[r2SCAN] ScRhAgAu (space group Pmmm): average Bader charge of Sc = 1.65 e, average Bader charge of Rh = -0.65 e, average Bader charge of Ag = -0.19 e, average Bader charge of Au = -0.81 e
[r2SCAN] Pd3 Pt2 Sc4 (space group C2/m, No. 12): average Bader charge of Sc = 1.61 e, average Bader charge of Pd = -1.02 e, average Bader charge of Pt = -1.69 e
[r2SCAN] Cu8 Sr3 Zn3 (space group Immm, No. 71): average Bader charge of Sr = 1.33 e, average Bader charge of Cu = -0.45 e, average Bader charge of Zn = -0.13 e
[r2SCAN+rVV10] K4Sr2SiP4 (space group Cc): average Bader charge of K = 0.73 e, average Bader charge of Sr = 1.42 e, average Bader charge of Si = 1.70 e, average Bader charge of P = -1.86 e
[r2SCAN+rVV10] Bi2 Ho6 Mn1 (space group P-62m, No. 189): average Bader charge of Ho = 1.05 e, average Bader charge of Mn = -2.40 e, average Bader charge of Bi = -1.95 e
[r2SCAN] LaTa2Ni9 (space group R-3m): average Bader charge of La = 1.34 e, average Bader charge of Ta = 1.16 e, average Bader charge of Ni = -0.41 e
[r2SCAN+rVV10] C17H14O6 (space group P-1, No. 2): average Bader charge of C = 0.29 e, average Bader charge of H = 0.15 e, average Bader charge of O = -1.19 e
[r2SCAN] Nb6NiPd (space group I4/mmm): average Bader charge of Nb = 0.36 e, average Bader charge of Ni = -0.89 e, average Bader charge of Pd = -1.27 e
[r2SCAN+rVV10] Bi1 Ge4 Te5 (space group Immm, No. 71): average Bader charge of Bi = 0.54 e, average Bader charge of Ge = 0.40 e, average Bader charge of Te = -0.42 e
[r2SCAN] P3 Tl1 Zn4 (space group R-3m, No. 166): average Bader charge of Zn = 0.66 e, average Bader charge of Tl = 0.52 e, average Bader charge of P = -1.05 e
[r2SCAN+U] Co4 Mg1 O36 P12 (space group P1, No. 1): average Bader charge of Mg = 1.78 e, average Bader charge of Co = 1.75 e, average Bader charge of P = 3.88 e, average Bader charge of O = -1.54 e
[r2SCAN] Ba1 Ge2 In6 (space group P4/mmm, No. 123): average Bader charge of Ba = 1.24 e, average Bader charge of In = 0.04 e, average Bader charge of Ge = -0.76 e
[r2SCAN] As3 P1 (space group Pmm2, No. 25): average Bader charge of As = 0.07 e, average Bader charge of P = -0.22 e
[r2SCAN+rVV10] C16H12N6Pd (space group P21/c): average Bader charge of Pd = 0.84 e, average Bader charge of C = 0.22 e, average Bader charge of N = -0.91 e, average Bader charge of H = 0.09 e
[r2SCAN+rVV10] Ba3 Bi4 Ca2 (space group C2/m, No. 12): average Bader charge of Ba = 1.27 e, average Bader charge of Ca = 1.34 e, average Bader charge of Bi = -1.62 e
[r2SCAN] Co1 Ga3 Zr3 (space group C2/m, No. 12): average Bader charge of Zr = 1.40 e, average Bader charge of Co = -0.72 e, average Bader charge of Ga = -1.16 e